Mg5Co9P7 (space group P-6), under uniaxial strain of +2% in the [0001] direction / SCAN / density of states within about 0.4 eV of the Fermi level: 0.614 states/eV per atom
Ti3Ta2Al11 (space group P4mm), uniaxially strained by +3.6% along [100], zero transverse strain / DFT-PBEsol / density of states within about 0.4 eV of the Fermi level: 0.436 states/eV per atom / energy relative to the unstrained cell: 12.46 meV/atom / uniaxial stress, positive in tension: 6.967 GPa
WSiC2 (space group P3m1) / r2SCAN+rVV10 / density of states within about 0.4 eV of the Fermi level: 0.317 states/eV per atom
Sn4S3Se4Te (space group P3m1), using the W4S3Se4Te cell parameters / DFT-r2SCAN / density of states within about 0.4 eV of the Fermi level: 0.427 states/eV per atom
spinel LiTi2O4 (space group Fd-3m), +1.5% isotropic strain within the (001) plane / RPBE / density of states within about 0.4 eV of the Fermi level: 0.372 states/eV per atom / energy relative to the unstrained cell: 2.878 meV/atom / mean in-plane stress, positive in tension: 2.749 GPa
RbRu4O8 (space group I4/m), ε_biax = +3.6% in the (001) plane, all other strains zero / DFT-PBE / density of states within about 0.4 eV of the Fermi level: 0.700 states/eV per atom
PdCuSn2 (space group P-3m1) / DFT-PBE / density of states within about 0.4 eV of the Fermi level: 0.371 states/eV per atom
MoSTe (space group P3m1), +0.5% biaxial strain in the (0001) plane / DFT (LDA) / density of states within about 0.4 eV of the Fermi level: 0.124 states/eV per atom
NbW3S8 (space group Pmm2), +1% biaxial strain in the (010) plane / GFN1-xTB (tight binding) / density of states within about 0.4 eV of the Fermi level: 0.316 states/eV per atom / energy relative to the unstrained cell: 2.381 meV/atom / mean in-plane stress, positive in tension: 1.991 GPa
Co2PtPd (space group P4mm), -2.4% biaxial strain in the (110) plane / DFT-PBE / density of states within about 0.4 eV of the Fermi level: 1.227 states/eV per atom / spin polarisation near the Fermi level: -66.86 % / largest spin moment on one atom: 1.940 μB / mean in-plane stress, positive in tension: -7.180 GPa
CoNi3B2 (space group C2), -3.6% biaxial strain in the (100) plane / DFT-PBE / density of states within about 0.4 eV of the Fermi level: 0.793 states/eV per atom / largest spin moment on one atom: 0.008 μB / energy relative to the unstrained cell: 29.89 meV/atom / mean in-plane stress, positive in tension: -15.65 GPa
L12 MnZn3 (space group Pm-3m), spins ferromagnetic / DFT-r2SCAN / density of states within about 0.4 eV of the Fermi level: 0.454 states/eV per atom / spin polarisation near the Fermi level: -40.13 % / largest spin moment on one atom: 3.467 μB [lab value: MnZn3 (α): ordered moment = 2.5 μB (for Mn, neutron diffraction)]